Al(C2H5)2Cp adsorbed on Al-terminated θ-CuAl2(001) / r2SCAN+rVV10//rev-vdW-DF2 (remark: the same calculation in rev-vdW-DF2 missed its lab check on binding energies) / harmonic Gibbs free energy of adsorption at 10 Pa and 200 °C 0.20 eV / harmonic Gibbs free energy of adsorption at 10 Pa and 300 °C 0.53 eV / harmonic Gibbs free energy of adsorption at 10 Pa and 400 °C 0.86 eV
Ge(110), with one H on each top Ge atom, etch step (*Ge)(*GeH)2GeF + H2O(g) → (*Ge)(*GeH)GeF(OH) + *GeH2 (H2O breaking the Ge-Ge chain bond), 1.36 nm² cell / rev-vdW-DF2//r2SCAN+rVV10 (remark: r2SCAN+rVV10 missed its lab check on barriers) / ΔE‡ relative to the adsorbed reactants 1.88 eV / transition-state energy relative to the separated reactants 1.60 eV / ΔE‡_rev 0.80 eV
chlorinated m-HfO2(-111) with 9.2 Cl/nm², ligand transfer Cl* + HCOOH → HCOO* + HCl, which hands HCOO to a top Hf atom (originally bonded to 4 O and 3 Cl), 1.31 nm² cell / transition-state theory on ωB97M-V//r2SCAN+rVV10 (remark: r2SCAN+rVV10 missed its lab check on barriers; a lower path may exist; includes the strain of a crowded layer) / log10 r (r in s⁻¹ per free site) from the gas phase at 1 Torr, 150 °C -9.7 / log10 r (r in s⁻¹ per free site) from the gas phase at 1 Torr, 250 °C -7.7 / log10 r (r in s⁻¹ per free site) from the gas phase at 1 Torr, 350 °C -6.3 / log10 of the rate constant (s⁻¹) from the adsorbed state at 150 °C -2.7 / log10 of the rate constant (s⁻¹) from the adsorbed state at 250 °C 0.3 / log10 of the rate constant (s⁻¹) from the adsorbed state at 350 °C 2.3
the reactant complex of the gas-phase ligand exchange Ru(C2H5)Cp(CO)2 + AlH3 → RuH(C2H5)(CO)2 + AlH2Cp, singlet / ωB97M-V//ωB97X-D3(BJ) (remark: not checked against measurements) / enthalpy change from the free reactants at 298 K -50.1 kJ/mol
Al,Ge-codoped polar orthorhombic (Pca2_1) HfO2 with Al on 12.5% and Ge on 6.25% of the cation sites and compensating vacancies on 3.12% of the O sites, stress-free, one quasi-random Hf26Al4Ge2O62 cell, uniform polarization reversal through the tetragonal structure / r2SCAN+rVV10 (remark: not checked against measurements; the polar phase is strongly distorted; the tetragonal structure is distorted) / transition-state energy for polarization switching, relative to the initial polar state 41.7 meV per formula unit / energy offset of the reversed-polarization state from the starting state, without dopant migration 23.7 meV per formula unit / half the switched polarization along c 32.3 μC/cm2
extra Cu atom in fluorosilicate glass (SiOF) with 7% F, charge +1, mean over cells' lowest sites / DFT-r2SCAN (remark: the glass is a bond-switching model) / Bader effective charge of Cu, positive for electron loss 0.73 e / total magnetisation 0 Bohr magnetons
polar o-HfO2 with 6.25% of the cations replaced by Ti, (111) film at 0% biaxial strain, one quasi-random Hf30Ti2O64 cell, single domain, axis 1 the long one and 3 along the polarization as counted from fluorite / DFT-PBEsol (remark: not checked against measurements) / elastic modulus C44 89 GPa / elastic modulus C55 86 GPa / elastic modulus C66 130 GPa
beta-Si3N4 in P6_3/m, #176, Er_Si center, in the growth that favours it most, with chemical potentials relative to the elements of -3.07 eV for Er and -1.6 eV for Si / r2SCAN with HSE06 band edges (remark: not converged with the cell's size; the guest's 4f shell is frozen; not checked against measurements) / formation energy at the VBM for charge state 0 5.09 eV / formation energy at the VBM for charge state -1 5.89 eV / defect formation energy with EF halfway between the VBM and CBM 3.01 eV